DFT results

Al4Ir2RhCa (space group R-3m, rhombohedral) by DFT-r2SCAN → lightness in the CIE L*a*b* color space 79, CIE a* -4, yellowness (b*) 8, chroma (C*_ab) 9
Ag2BiO3 (space group Pnna) by DFT-r2SCAN → lightness in the CIE L*a*b* color space 50, CIE a* 9, yellowness (b*) -9, chroma (C*_ab) 13
Ca2RhCuIn (space group Imm2) by DFT-r2SCAN → lightness in the CIE L*a*b* color space 79, CIE a* 0.00, yellowness (b*) 4, chroma (C*_ab) 4
AuPt5Ca6 (space group Immm, orthorhombic) by DFT-r2SCAN → lightness in the CIE L*a*b* color space 87, CIE a* 0.00, yellowness (b*) 9, chroma (C*_ab) 9
In3NiBa (space group I4mm, tetragonal) by DFT-r2SCAN → lightness in the CIE L*a*b* color space 77, CIE a* 2, yellowness (b*) 0.00, chroma (C*_ab) 2
Rh9MoSc2 (space group P4/mmm, tetragonal) by DFT-r2SCAN → lightness in the CIE L*a*b* color space 86, CIE a* 0.00, yellowness (b*) 7, chroma (C*_ab) 7
AuAgLaGe2 (space group I-4m2, tetragonal) by DFT-r2SCAN → lightness in the CIE L*a*b* color space 76, CIE a* -3, yellowness (b*) 0.00, chroma (C*_ab) 3
Rh12BaSi6 (space group R-3m, rhombohedral) by DFT-r2SCAN → lightness in the CIE L*a*b* color space 76, CIE a* 0.00, yellowness (b*) 3, chroma (C*_ab) 3
Mn2Nb (space group Fd-3m, cubic) by DFT-r2SCAN → lightness in the CIE L*a*b* color space 80, CIE a* 0.00, yellowness (b*) 3, chroma (C*_ab) 3
InRu2La6 (space group C2/m, monoclinic) by DFT-r2SCAN → lightness in the CIE L*a*b* color space 80, CIE a* -2, yellowness (b*) 0.00, chroma (C*_ab) 2
Ga3Ir4HfY2 (space group P-4m2, tetragonal) by DFT-r2SCAN → lightness in the CIE L*a*b* color space 74, CIE a* 4, yellowness (b*) -4, chroma (C*_ab) 6
Pd3As2 (space group Ibam, orthorhombic) by DFT-r2SCAN → lightness in the CIE L*a*b* color space 81, CIE a* 0.00, yellowness (b*) 3, chroma (C*_ab) 3